DFT results

| crystal | space group | method | DOS at E<sub>F</sub> [per eV per atom] |
|---|---|---|---|
| Fe<sub>4</sub>Rh<sub>2</sub>Pd<sub>2</sub>Pt | C2/m, No. 12 | DFT (r2SCAN) | 0.59 |
| Ba<sub>8</sub>RhN<sub>2</sub> | C2/m, No. 12 | r²SCAN+rVV10 | 0.46 |
| Mg<sub>6</sub>IrAg<sub>5</sub> | Immm, No. 71 | DFT (r2SCAN) | 0.31 |
| Ba<sub>2</sub>Mg<sub>4</sub>GaGe<sub>3</sub> | P-4m2, No. 115 | DFT (r2SCAN) | 0.45 |
| MgIn12Bi7 | R-3 | r²SCAN+rVV10 | 0.42 |
| Y<sub>2</sub>PdGa | P4/mmm, No. 123 | DFT (r2SCAN) | 0.54 |
| MnPd<sub>2</sub>Zn | Pmmm, No. 47 | DFT (r2SCAN) | 0.22 |
| TaRuSe<sub>4</sub> | Pmn2<sub>1</sub>, No. 31 | r²SCAN+rVV10 | 0.23 |
| VNi<sub>9</sub>Sn<sub>2</sub> | P4/mmm, No. 123 | DFT (r2SCAN) | 0.39 |
| Sc<sub>2</sub>Cu<sub>6</sub>Zn | P-3m1, No. 164 | DFT (r2SCAN) | 0.49 |
| Y<sub>6</sub>Pd<sub>2</sub>In | Immm, No. 71 | DFT (r2SCAN) | 0.66 |
| SrRhV<sub>2</sub>O<sub>8</sub> | P-3m1, No. 164 | DFT (r2SCAN) | 0.36 |
| Sc<sub>12</sub>Co<sub>6</sub>Al | Im-3, No. 204 | DFT (r2SCAN) | 0.68 |
| Sc3AuZn2 | P4/mmm | DFT (r2SCAN) | 0.66 |
| Sc<sub>2</sub>NiGa<sub>3</sub> | Cm, No. 8 | DFT (r2SCAN) | 0.47 |
| TiCoGe | P-62m | DFT (r2SCAN) | 0.33 |
| Ni<sub>2</sub>SnSe<sub>3</sub> | R-3m, No. 166 | r²SCAN+rVV10 | 0.42 |
| UCoSi<sub>2</sub> | Cmcm, No. 63 | DFT (r2SCAN) | 0.60 |
| YbPdH<sub>3</sub> | Pm-3m, No. 221 | DFT (r2SCAN) | 0.26 |
| Sc<sub>4</sub>PdTe | Pnma, No. 62 | DFT (r2SCAN) | 0.76 |
| Rh<sub>4</sub>In<sub>3</sub>Ga | P4/mmm, No. 123 | DFT (r2SCAN) | 0.29 |
| La<sub>8</sub>RuCu<sub>2</sub> | C2/m, No. 12 | DFT (r2SCAN) | 0.98 |
| NaZn<sub>3</sub>(CO<sub>3</sub>)<sub>4</sub> | R32, No. 155 | DFT (r2SCAN) | 0.26 |
| YNi<sub>4</sub>Au<sub>3</sub>O<sub>12</sub> | Im-3, No. 204 | r²SCAN+U | 0.17 |